First-principles data

Task: estimate the r²SCAN with spin–orbit coupling result for orthorhombic Na₅AuO₂(CO₃) in Pmm2.
Answer: valence-band spin splitting Δ_v 0.00 meV and magnitude of the conduction-band spin splitting 0.00 meV

Task: estimate the r²SCAN with spin–orbit coupling result for orthorhombic K₂PdAs₂ in Cmcm.
Answer: valence-band spin splitting Δ_v 0.00 meV, spin-splitting parameter α of the valence band 0.00 eV Å, magnitude of the conduction-band spin splitting 0.00 meV and spin-splitting parameter α of the conduction band 0.00 eV Å

Q: What does r²SCAN with spin–orbit coupling give for tetragonal RbKLi₂S₂ in P4mm?
A: The valence-band spin splitting Δ_v is 0.00 meV and the magnitude of the conduction-band spin splitting is 0.00 meV.

Task: estimate the r²SCAN with spin–orbit coupling result for hexagonal LiMg₄Os₂H₁₃ in P6₃/mmc.
Answer: valence-band spin splitting Δ_v 0.00 meV, spin-splitting parameter α of the valence band 0.00 eV Å, magnitude of the conduction-band spin splitting 0.00 meV and spin-splitting parameter α of the conduction band 0.00 eV Å

Task: estimate the r²SCAN with spin–orbit coupling result for triclinic C₇H₆N₆O₂ in P1̄.
Answer: valence-band spin splitting Δ_v 0.00 meV, spin-splitting parameter α of the valence band 0.00 eV Å, magnitude of the conduction-band spin splitting 0.00 meV and spin-splitting parameter α of the conduction band 0.00 eV Å

Q: What does r²SCAN with spin–orbit coupling give for monoclinic C₇H₅N₄Tl in C2/c?
A: The valence-band spin splitting Δ_v is 0.00 meV, the spin-splitting parameter α of the valence band is 0.00 eV Å, the magnitude of the conduction-band spin splitting is 0.00 meV and the spin-splitting parameter α of the conduction band is 0.00 eV Å.

Task: estimate the r²SCAN with spin–orbit coupling result for monoclinic LaCuO₃ in P2₁/c.
Answer: valence-band spin splitting Δ_v 0.00 meV, spin-splitting parameter α of the valence band 0.00 eV Å, magnitude of the conduction-band spin splitting 0.00 meV and spin-splitting parameter α of the conduction band 0.00 eV Å

Task: estimate the r²SCAN with spin–orbit coupling result for CuRhGeS4 in Imma.
Answer: valence-band spin splitting Δ_v 0.00 meV, spin-splitting parameter α of the valence band 0.00 eV Å, magnitude of the conduction-band spin splitting 0.00 meV and spin-splitting parameter α of the conduction band 0.00 eV Å

Q: What does r²SCAN with spin–orbit coupling give for triclinic C₆H₁₈AsCl₂NSi₂ in P1̄?
A: The valence-band spin splitting Δ_v is 0.00 meV, the spin-splitting parameter α of the valence band is 0.00 eV Å, the magnitude of the conduction-band spin splitting is 0.00 meV and the spin-splitting parameter α of the conduction band is 0.00 eV Å.

Q: What does r²SCAN with spin–orbit coupling give for monoclinic KHIBr in Pm?
A: The valence-band spin splitting Δ_v is 0.00 meV, the spin-splitting parameter α of the valence band is 0.08 eV Å and the magnitude of the conduction-band spin splitting is 0.00 meV.

Task: estimate the r²SCAN with spin–orbit coupling result for monoclinic Hf₂NiPdSn₂ in Pm.
Answer: valence-band spin splitting Δ_v 25 meV, spin-splitting parameter α of the valence band 0.16 eV Å and magnitude of the conduction-band spin splitting 0.00 meV

Task: estimate the r²SCAN with spin–orbit coupling result for monoclinic C₅H₈ClN₃ in C2/m.
Answer: valence-band spin splitting Δ_v 0.00 meV, spin-splitting parameter α of the valence band 0.00 eV Å, magnitude of the conduction-band spin splitting 0.00 meV and spin-splitting parameter α of the conduction band 0.00 eV Å